Crystal & Space group & System & Method & Result & measured \\
\hline
BeZnGe$_{2}$As$_{4}$ & I$\bar{4}$, No. 82 & - & r2SCAN meta-GGA & density 5.10 g/cm³; energy above competing phases 9 meV/atom; cohesive energy 3.29 eV/atom & - \\
TiW$_{2}$Au & P4/nmm, No. 129 & no spin & r2SCAN meta-GGA & density 15.52 g/cm³; cohesive energy 6.19 eV/atom; states at Fermi level 0.881 per eV per atom & - \\
Ca$_{10}$CoCr$_{9}$O$_{38}$(O$_{2}$) & C2, No. 5 & - & r2SCAN+U & density 3.16 g/cm³ & - \\
V$_{3}$Mn$_{4}$Al & Im$\bar{3}$m, No. 229 & - & r2SCAN meta-GGA & density 6.14 g/cm³; energy above competing phases -11 meV/atom; cohesive energy 4.12 eV/atom; states at Fermi level 0.35 per eV per atom & - \\
tetragonal Rh$_{2}$MnSb & - & - & r2SCAN meta-GGA & density 10.38 g/cm³; energy above competing phases 29 meV/atom; cohesive energy 4.66 eV/atom; states at Fermi level 0.32 per eV per atom & - \\
TaNb$_{2}$B$_{6}$ & P6/mmm, No. 191 & - & r2SCAN meta-GGA & density 8.66 g/cm³; energy above competing phases 23 meV/atom; cohesive energy 7.17 eV/atom; states at Fermi level 0.35 per eV per atom & - \\
BaSn(PO4)2 & C2/m & - & r2SCAN meta-GGA & density 4.34 g/cm³; energy above competing phases -29 meV/atom; cohesive energy 5.49 eV/atom & density = 4.369 g/cm³ (single crystal, 298 K, X-ray density, single-crystal X-ray diffraction) \\
Hf$_{2}$HSe & P4/nmm, No. 129 & - & r2SCAN+rVV10 & density 10.95 g/cm³; energy above competing phases 81 meV/atom; cohesive energy 5.44 eV/atom; states at Fermi level 0.18 per eV per atom & - \\